Simulation summary

PBEsol on HSE06 geometries run on wurtzite AlN (P6₃mc, No. 186), rhenium substituting for aluminum, charge +3, spin 1/2, about Cs symmetry, nucleus: Al with 4 N at 1.84 to 1.98 Å, 3.22 Å from the atom with the most spin, mean of 2 alike finished: aluminum-27 nuclear quadrupole coupling eQV_zz/h = 11.0 MHz, atomic spin population (Voronoi partitioning) = 0.011 electrons